DFT results

Pt3SeS5 in P3m1, +1.5% biaxial strain parallel to (0001) / rev-vdW-DF2 / ε⊥ (normal to the (0001) plane) -2.924 %